Computed values

With optB88-vdW//rev-vdW-DF2, we obtain for SiH3SiH2 on N(CH3)2-covered, Si-terminated Mo3Si(110) (N(CH3)2 coverage 3.7 nm⁻²) (1.35 nm² cell) (remark: the same calculation in rev-vdW-DF2 missed its lab check on clean surfaces; the layer rearranges into a higher form than its reference, and a lower one may exist; an adsorbate has partly split; the search may have missed a lower arrangement of the layer) a formation energy referenced to gas-phase SiH4 and H2 of -1.39 eV and a change in adsorption energy relative to the clean surface (positive = weaker binding) of 0.27 eV. Calculations on a Si vacancy near the Al2O3/Si(001) interface (4.6 Å into the Si from interface 2, the lower (001) face of Si against Al2O3, at a site bonded to 4 Si, Fermi level at the VBM of Si, against Si) with HSE06 (remark: one site in one model; not converged with the cell's size; not checked against measurements) yield a defect formation energy E_f for q = -3 of 6.81 eV. With HISS, we obtain for a Si vacancy near the SiO2/Si(001) interface (model 3) (7.6 Å into the Si from interface 1, at a site bonded to 4 Si, Fermi level at the VBM of Si, against Si) (remark: one site in one model; not checked against measurements) a defect formation energy E_f for q = +2 of 4.25 eV, a defect formation energy E_f for q = +1 of 4.11 eV, a defect formation energy E_f for q = 0 of 4.56 eV, a defect formation energy E_f for q = -1 of 5.39 eV and a defect formation energy E_f for q = -2 of 6.70 eV. With r2SCAN+rVV10//rev-vdW-DF2, we obtain for CN adsorbed on CHC-precovered Ir(211) with 3.7 CHC per nm² (1.09 nm² cell) (remark: the same calculation in rev-vdW-DF2 missed its lab check on clean surfaces; the search may have missed a lower arrangement of the layer) a ΔE_f (vs. CH4(g), NH3(g), H2(g)) of 2.22 eV and a change in adsorption energy relative to the clean surface (positive = weaker binding) of 0.52 eV. Calculations on a Ga-site vacancy close to the SiO2/GaN(1-100) interface (0.6 Å into the GaN from interface 2, at a site bonded to 3 N + 1 O, Fermi level at the VBM of GaN, against α-Ga) with HISS (remark: one site in one model; a nearby site is lower; a lower state of another sort isn't counted; not converged with the cell's size; a hybrid's energy for a metal is a doubtful reference; not checked against measurements) yield a defect formation energy E_f for q = -2 of 12.94 eV. Calculations on the oxygen vacancy near the interface of a HfO2/SiO2 bilayer on (001)-oriented Si0.75Ge0.25 strained to the lattice parameter of Si (1.3 Å into the amorphous SiO2 from interface 1, the upper (001) face of Si0.75Ge0.25 against SiO2, at a site bonded to 2 Si, Fermi level at the VBM of Si0.75Ge0.25, against O2 molecules) with HISS (remark: one site in one model; not checked against measurements) yield a defect formation energy E_f for q = 0 of 6.23 eV. Calculations on interstitial Cl in amorphous Ga-Zn oxide (Ga:Zn = 5:1) (at a site where it rests at charge -1 as a chloride ion, with Cl bonded to Zn at 2.35 Å, Ga at 2.52 Å, Fermi level at the conduction band minimum, against ½Cl2) with HSE06 (relaxed in HSE06) (remark: a learned potential made the glass; not checked against measurements; one site in one model; includes a lasting rearrangement of the glass) yield an E^f (q = -1) of -0.97 eV. With r2SCAN, we obtain for an interstitial O defect in the near-interface region of a SiO2/4H-SiC(11-20) stack (0.0 Å into the amorphous SiO2 from interface 1, bonded to 3 Si at charge +2, bonded to 2 Si at charge -2, Fermi level at the VBM of 4H-SiC, against O2 molecules) (remark: one site in one model; the defect moves or rebonds away from this site; not checked against measurements) a defect formation energy E_f for q = -1 of 1.86 eV and a defect formation energy E_f for q = -2 of 3.42 eV. Calculations on a near-interface interstitial H atom in the Al2O3-on-Al0.25Ga0.75N(0001) stack (5.0 Å into the Al0.25Ga0.75N from interface 2, the N face, (000-1), of Al0.25Ga0.75N against Al2O3, bonded to 1 N at charge +1, bonded to 1 Al + 2 Ga at charge -1, Fermi level at the VBM of Al0.25Ga0.75N, against H2 molecules) with HSE06 (remark: one site in one model; not checked against measurements) yield a defect formation energy E_f for q = +1 of -0.93 eV, a defect formation energy E_f for q = 0 of 2.97 eV and a defect formation energy E_f for q = -1 of 5.04 eV. With rev-vdW-DF2, we obtain for CH2CHCH2 adsorbed on Si-terminated NiSi2(111) with 7.8 × 10¹⁴ atoms/cm² of predeposited Si (1.15 nm² cell) (remark: this method missed its lab check on clean surfaces; the surface itself rearranges) a formation energy referenced to gas-phase CH4 and H2 of 1.79 eV and a change in adsorption energy relative to the clean surface (positive = weaker binding) of -0.41 eV. With RPBE//rev-vdW-DF2, we obtain for atomic N coadsorbed with 4.9 preadsorbed C2H5 per nm² on Ru(0001) (1.02 nm² cell) (remark: the same calculation in rev-vdW-DF2 missed its lab check on clean surfaces; the layer has a lower arrangement that the search missed; the search may have missed a lower arrangement of the layer) a formation energy referenced to gas-phase NH3 and H2 of 0.25 eV and a change in adsorption energy relative to the clean surface (positive = weaker binding) of 0.19 eV. With rev-vdW-DF2, we obtain for CH2 adsorbed on Rh(111) precovered with 1.3 hfac per nm² (1.57 nm² cell, hfac: hexafluoroacetylacetonate) (remark: this method missed its lab check on clean surfaces) a formation energy referenced to gas-phase CH4 and H2 of 0.65 eV. With RPBE//rev-vdW-DF2, we obtain for Al(dmap) adsorbed on Al-terminated Ni2Al3(10-11) (dmap: 1-dimethylamino-2-propoxide) (remark: the same calculation in rev-vdW-DF2 missed its lab check) an energy of formation from Al(s), CH4(g), H2O(g), NH3(g) and H2(g) of 4.37 eV. Calculations on SiH2CH3 adsorbed on the Mo-precovered (19.4 nm⁻²), Si-terminated (112) surface of tetragonal MoSi2 (1.24 nm² cell) with r2SCAN+rVV10//rev-vdW-DF2 (remark: the same calculation in rev-vdW-DF2 missed its lab check on clean surfaces; the surface itself rearranges; the layer rearranges into a lower form than its reference; an adsorbed state may be short-lived) yield a ΔE_f (vs. CH4(g), SiH4(g), H2(g)) of -2.86 eV and a change in adsorption energy relative to the clean surface (positive = weaker binding) of -2.19 eV. Calculations on one added water molecule (whole or as two hydroxyls) in amorphous Ga-Zn oxide (Ga:Zn = 1:2) (at a site beside a void where it rests at charge 0 as two hydroxyls, with O bonded to Ga at 1.90 Å, Zn at 2.03 Å, Zn at 2.44 Å, and O bonded to Zn at 1.99 Å, Zn at 2.05 Å, Zn at 2.36 Å, Fermi level at the conduction band minimum, against water vapour) with HSE06 (relaxed in HSE06) (remark: a learned potential made the glass; not checked against measurements, and a related check on crystals missed; without dispersion; one site in one model) yield an E^f (q = 0) of -0.60 eV. Calculations on W substituting for Ga near the a-Al2O3/a-InGa3Zn2O8 interface (0.6 Å into the amorphous InGa3Zn2O8 from interface 1, at a site bonded to 4 O, Fermi level at the VBM of amorphous InGa3Zn2O8, against bcc W and α-Ga) with r2SCAN (remark: one site in one model; includes a wider rearrangement of the stack; a lower state of another sort isn't counted; not converged with the cell's size; not checked against measurements) yield a defect formation energy E_f for q = +3 of -5.97 eV. With HSE06, we obtain for a germanium vacancy close to the interface between SiO2 and Si0.5Ge0.5(001) strained to the Si lattice constant (9.0 Å into the Si0.5Ge0.5 from interface 2, at a site bonded to 2 Ge + 2 Si, Fermi level at the VBM of Si0.5Ge0.5, against Ge) (remark: one site in one model; not converged with the cell's size; not checked against measurements) a defect formation energy E_f for q = -1 of 3.57 eV. Calculations on interstitial Cl in amorphous In-Ga-Zn oxide (In:Ga:Zn = 1:4:1) (at a site where it rests at charge -1 as a chloride ion, with Cl bonded to Zn at 2.50 Å, In at 2.60 Å, Zn at 2.66 Å, Fermi level at the conduction band minimum, against ½Cl2) with HISS (remark: a learned potential made the glass; not checked against measurements; one site in one model) yield an E^f (q = -1) of -1.66 eV. Calculations on V_O near the interface of an amorphous Al2O3 layer on bixbyite In2O3(001) (2.5 Å into the bixbyite In2O3 from interface 2, at a site bonded to 4 In, Fermi level at the VBM of bixbyite In2O3, against O2 molecules) with HSE06 (remark: one site in one model; not checked against measurements) yield a defect formation energy E_f for q = +2 of -1.42 eV, a defect formation energy E_f for q = +1 of 1.32 eV and a defect formation energy E_f for q = 0 of 4.12 eV. Calculations on SiI3 adsorbed on Ni-terminated δ-Ni2Si(100) (axes b < a < c) precovered with 13.4 Si per nm² (1.05 nm² cell) with r2SCAN+rVV10//rev-vdW-DF2 (remark: the same calculation in rev-vdW-DF2 missed its lab check on clean surfaces; the surface itself rearranges) yield a ΔE_f (vs. HI(g), SiH4(g), H2(g)) of -3.84 eV. Calculations on AlClF* on Al-terminated NiAl(100) with r2SCAN+rVV10//rev-vdW-DF2 (remark: the same calculation in rev-vdW-DF2 missed its lab check) yield a formation energy relative to Al(s), HCl(g), HF(g) and H2(g) of -4.20 eV. With r2SCAN+rVV10, we obtain for a W vacancy near the interface of amorphous HfO2 on monolayer WSe2 (3.2 Å into the monolayer WSe2 from interface 1, at a site bonded to 6 Se, Fermi level at the VBM of monolayer WSe2, against bcc W) (remark: one site in one model; not checked against measurements) a defect formation energy E_f for q = -1 of 5.36 eV. Calculations on interstitial F near the a-HfO2/a-InGaZn4O7 interface (0.4 Å into the amorphous InGaZn4O7 from interface 2, bonded to 2 Hf at charge +1, bonded to 1 Hf at charge -1, Fermi level at the VBM of amorphous InGaZn4O7, against F2 molecules) with r2SCAN (remark: one site in one model; includes a wider rearrangement of the stack; the defect moves or rebonds away from this site; not converged with the cell's size; not checked against measurements) yield a defect formation energy E_f for q = 0 of -1.10 eV. With HSE06, we obtain for O interstitial in amorphous In-Ga-O (In:Ga = 1:1) (mean over 4 sites with 1 In + 2 Ga around the defect's anion, Fermi level at the conduction band minimum, against ½O2) (remark: a learned potential made the glass; not checked against measurements, and a related check on crystals missed) an E^f (q = -2) of -0.49 eV.